1. orthorhombic Rh8La2As (Amm2, orthorhombic): r²SCAN La 5d projected DOS at the Fermi level (states/eV per La atom) 0.41, La 4f projected DOS at the Fermi level (states/eV per La atom) 0.076, Rh 4d projected DOS at the Fermi level (states/eV per Rh atom) 1.08, As 4s projected DOS at the Fermi level (states/eV per As atom) 0.032, As 4p projected DOS at the Fermi level (states/eV per As atom) 0.34
2. SrLaAuZn (F-43m): r²SCAN Sr 4d projected DOS at the Fermi level (states/eV per Sr atom) 0.51, La 5d projected DOS at the Fermi level (states/eV per La atom) 1.09, La 4f projected DOS at the Fermi level (states/eV per La atom) 0.14, Au 5d projected DOS at the Fermi level (states/eV per Au atom) 0.089, Zn 3d projected DOS at the Fermi level (states/eV per Zn atom) 0.007
3. monoclinic ordered ScIrGa0.5Al1.5 (Cm, monoclinic): r²SCAN Sc 3d projected DOS at the Fermi level (states/eV per Sc atom) 0.82, Ir 5d projected DOS at the Fermi level (states/eV per Ir atom) 0.38, Ga 4s projected DOS at the Fermi level (states/eV per Ga atom) 0.032, Ga 4p projected DOS at the Fermi level (states/eV per Ga atom) 0.40, Al 3p projected DOS at the Fermi level (states/eV per Al atom) 0.38
4. cubic FeMnTiSi (F-43m, cubic): r²SCAN Ti 3d projected DOS at the Fermi level (states/eV per Ti atom) 0.12, Mn 3d projected DOS at the Fermi level (states/eV per Mn atom) 1.62, Fe 3d projected DOS at the Fermi level (states/eV per Fe atom) 0.91, Si 3p projected DOS at the Fermi level (states/eV per Si atom) 0.057
5. CoAs (Pnma): r²SCAN Co 3d projected DOS at the Fermi level (states/eV per Co atom) 0.47, As 4s projected DOS at the Fermi level (states/eV per As atom) 0.038, As 4p projected DOS at the Fermi level (states/eV per As atom) 0.17
6. rhombohedral Pt2RhRu (R3m, rhombohedral): r²SCAN Ru 4d projected DOS at the Fermi level (states/eV per Ru atom) 1.27, Rh 4d projected DOS at the Fermi level (states/eV per Rh atom) 1.12, Pt 5d projected DOS at the Fermi level (states/eV per Pt atom) 0.97
7. cubic PbTe3 (Im-3m, cubic): r2SCAN+rVV10 Pb 6s projected DOS at the Fermi level (states/eV per Pb atom) 0.015, Pb 6p projected DOS at the Fermi level (states/eV per Pb atom) 0.12, Te 5s projected DOS at the Fermi level (states/eV per Te atom) 0.026, Te 5p projected DOS at the Fermi level (states/eV per Te atom) 0.39
8. orthorhombic AuMgCa (Pnma, orthorhombic): r²SCAN Ca 3d projected DOS at the Fermi level (states/eV per Ca atom) 0.48, Au 5d projected DOS at the Fermi level (states/eV per Au atom) 0.038
9. tetragonal SnRh4La2As3 (P-4m2, tetragonal): r²SCAN La 5d projected DOS at the Fermi level (states/eV per La atom) 0.74, La 4f projected DOS at the Fermi level (states/eV per La atom) 0.11, Rh 4d projected DOS at the Fermi level (states/eV per Rh atom) 0.84, Sn 5s projected DOS at the Fermi level (states/eV per Sn atom) 0.10, Sn 5p projected DOS at the Fermi level (states/eV per Sn atom) 0.39, As 4s projected DOS at the Fermi level (states/eV per As atom) 0.045
10. hexagonal In3IrNi2Mg3 (P-62m, hexagonal): r²SCAN Ni 3d projected DOS at the Fermi level (states/eV per Ni atom) 0.56, Ir 5d projected DOS at the Fermi level (states/eV per Ir atom) 0.34, In 5s projected DOS at the Fermi level (states/eV per In atom) 0.081, In 5p projected DOS at the Fermi level (states/eV per In atom) 0.44
11. tetragonal CuBaTe2S4 (I-42m, tetragonal): r²SCAN Ba 5d projected DOS at the Fermi level (states/eV per Ba atom) 0.055, Cu 3d projected DOS at the Fermi level (states/eV per Cu atom) 0.36, Te 5s projected DOS at the Fermi level (states/eV per Te atom) 0.058, Te 5p projected DOS at the Fermi level (states/eV per Te atom) 0.70, S 3p projected DOS at the Fermi level (states/eV per S atom) 0.33
12. orthorhombic Ag4Ca4Sr3 (Immm, orthorhombic): r²SCAN Sr 4d projected DOS at the Fermi level (states/eV per Sr atom) 0.79, Ca 3d projected DOS at the Fermi level (states/eV per Ca atom) 0.61, Ag 4d projected DOS at the Fermi level (states/eV per Ag atom) 0.025
13. tetragonal Al2Ni2Sc (P4/nmm, tetragonal): r²SCAN Sc 3d projected DOS at the Fermi level (states/eV per Sc atom) 0.88, Ni 3d projected DOS at the Fermi level (states/eV per Ni atom) 0.37, Al 3p projected DOS at the Fermi level (states/eV per Al atom) 0.42
14. orthorhombic Zn2NiSr (Cmcm, orthorhombic): r²SCAN Sr 4d projected DOS at the Fermi level (states/eV per Sr atom) 0.67, Ni 3d projected DOS at the Fermi level (states/eV per Ni atom) 0.53, Zn 3d projected DOS at the Fermi level (states/eV per Zn atom) 0.010
15. cubic GaPd12La4 (Im-3m, cubic): r²SCAN La 5d projected DOS at the Fermi level (states/eV per La atom) 0.18, La 4f projected DOS at the Fermi level (states/eV per La atom) 0.038, Pd 4d projected DOS at the Fermi level (states/eV per Pd atom) 0.094, Ga 4s projected DOS at the Fermi level (states/eV per Ga atom) 0.028, Ga 4p projected DOS at the Fermi level (states/eV per Ga atom) 0.86
16. La3AgIn3Ge2 (P-62m): r²SCAN Ge 4p projected DOS at the Fermi level (states/eV per Ge atom) 0.39
17. monoclinic Zn3Pd2Ca4 (C2/m, monoclinic): r²SCAN Ca 3d projected DOS at the Fermi level (states/eV per Ca atom) 0.54, Pd 4d projected DOS at the Fermi level (states/eV per Pd atom) 0.11, Zn 3d projected DOS at the Fermi level (states/eV per Zn atom) 0.006
18. orthorhombic CrMo3B4 (Amm2, orthorhombic): r²SCAN Mo 4d projected DOS at the Fermi level (states/eV per Mo atom) 0.73, Cr 3d projected DOS at the Fermi level (states/eV per Cr atom) 1.11, B 2p projected DOS at the Fermi level (states/eV per B atom) 0.092
19. cubic Au2AgPd (Fm-3m, cubic): r²SCAN Pd 4d projected DOS at the Fermi level (states/eV per Pd atom) 0.30, Ag 4d projected DOS at the Fermi level (states/eV per Ag atom) 0.048, Au 5d projected DOS at the Fermi level (states/eV per Au atom) 0.066
20. trigonal Zn4Ag2Pd2Ba3 (P-3m1, trigonal): r²SCAN Ba 5d projected DOS at the Fermi level (states/eV per Ba atom) 0.49, Pd 4d projected DOS at the Fermi level (states/eV per Pd atom) 0.090, Ag 4d projected DOS at the Fermi level (states/eV per Ag atom) 0.023, Zn 3d projected DOS at the Fermi level (states/eV per Zn atom) 0.003
21. rhombohedral Au4MgSc2La (R-3m, rhombohedral): r²SCAN La 5d projected DOS at the Fermi level (states/eV per La atom) 0.84, La 4f projected DOS at the Fermi level (states/eV per La atom) 0.096, Sc 3d projected DOS at the Fermi level (states/eV per Sc atom) 0.83, Au 5d projected DOS at the Fermi level (states/eV per Au atom) 0.066
22. cubic AuAgCuMg (F-43m, cubic): r²SCAN Cu 3d projected DOS at the Fermi level (states/eV per Cu atom) 0.086, Ag 4d projected DOS at the Fermi level (states/eV per Ag atom) 0.034, Au 5d projected DOS at the Fermi level (states/eV per Au atom) 0.056
23. tetragonal Pd9Mn2Mo (P4/mmm, tetragonal): r²SCAN Mo 4d projected DOS at the Fermi level (states/eV per Mo atom) 1.39, Mn 3d projected DOS at the Fermi level (states/eV per Mn atom) 0.16, Pd 4d projected DOS at the Fermi level (states/eV per Pd atom) 0.49
24. C14 Laves phase Mn2Th: r²SCAN Th 6d projected DOS at the Fermi level (states/eV per Th atom) 0.77, Th 5f projected DOS at the Fermi level (states/eV per Th atom) 0.38, Mn 3d projected DOS at the Fermi level (states/eV per Mn atom) 0.52